gaseous Zn(NHMe)2, name: bis(methylamido)zinc by ωB97X-D3(BJ) => Hirshfeld charge on the Zn atom 0.53 e, Hirshfeld charge on each methylamido ligand -0.26 e
gaseous ZnEt(OiPr)⁻, doublet, anion of: ethyl(isopropoxo)zinc by ωB97X-D3(BJ) (remark: the ion is at best metastable) => Hirshfeld charge on the Zn atom 0.02 e, Hirshfeld charge on the ethyl ligand -0.42 e, Hirshfeld charge on the isopropoxo ligand -0.60 e, Hirshfeld spin population on the Zn atom 0.72, Hirshfeld spin population on the ethyl ligand 0.15, Hirshfeld spin population on the isopropoxo ligand 0.13
gaseous ZnCl2(NH3), name: amminedichlorozinc by ωB97X-D3(BJ) => Hirshfeld charge on the Zn atom 0.46 e, Hirshfeld charge on each Cl atom -0.36 e, Hirshfeld charge on the ammine ligand 0.26 e
gaseous Zn(allyl)2⁻, doublet, rearranged, anion of: bis(allyl)zinc by ωB97X-D3(BJ) => Hirshfeld charge on the Zn atom 0.03 e, Hirshfeld spin population on the Zn atom 0.70